{"compound": "gaseous Al(CH3)2Cp", "method": "PBE0-D3(BJ)", "molecular dipole [D]": 0.93, "HOMO energy level [eV]": -6.25, "calculated HOMO-LUMO gap (E_LUMO − E_HOMO) [eV]": 5.89, "zero-point correction [kJ mol⁻¹]": 406.5, "absolute entropy at 298 K and standard pressure [J/(mol K)]": 411}
{"compound": "gaseous RuClF4", "method": "ωB97X-D3(BJ)", "net dipole moment [D]": 0.94}
{"compound": "gaseous Zn2Cl4, the dimer of ZnCl2", "system": "from the crystal with space group Pna21, 4 formula units per primitive cell", "method": "rev-vdW-DF2", "permanent electric dipole moment (μ) [D]": 0.00, "lowest harmonic vibrational frequency [cm^-1]": 25}
{"compound": "gaseous NbEt5", "method": "PBE0-D3(BJ)", "permanent electric dipole moment [D]": 1.94, "HOMO energy level [eV]": -6.60, "calculated frontier orbital energy gap [eV]": 5.14, "ZPE correction to the electronic energy [kJ mol⁻¹]": 844.7, "S°_298 [J/(mol K)]": 557, "harmonic vibrational frequency of the most intense IR band [cm^-1]": 3024}